Au-In compound Au2In in #140; HSE12s; density of electronic states g(E) within roughly 0.2 eV on either side of the Fermi level 0.241 states/eV per atom
LaPdNiSb2 (lanthanum palladium nickel antimonide) in #129, (100) facet, 4.6 Å slab; DFT (r2SCAN); density of electronic states g(E) within roughly 0.2 eV on either side of the Fermi level 0.518 states/eV per atom
Zr2Ge in P4/nmm, (100) surface, 9.8 Å film; DFT (PBEsol); density of electronic states g(E) within roughly 0.2 eV on either side of the Fermi level 1.122 states/eV per atom
Ti4FeRh in P4/mmm, (101) surface, 8.6 Å film; hybrid DFT (HSE06); density of electronic states g(E) within roughly 0.2 eV on either side of the Fermi level 0.509 states/eV per atom